Q: What does DFT (r2SCAN) give for triclinic SrPb₂NdGaTi₃O₁₂ (P1, triclinic) (remark: 4f moments left out)?
A: The magnetic moment per atom is 0.00 Bohr magnetons per atom.

Task: estimate the r²SCAN+rVV10 result for orthorhombic GaAlSe₃ (Cmc2₁, orthorhombic).
Answer: mean atomic volume 22.9 Å³ per atom

Q: What does r²SCAN0 give for monoclinic Ca₇Mg₁₆PtF₄₈ (Cm, monoclinic)?
A: The density is 3.17 g cm⁻³.

Task: estimate the DFT (r2SCAN) result for NbGe (P213).
Answer: mean atomic volume 16.9 Å³ per atom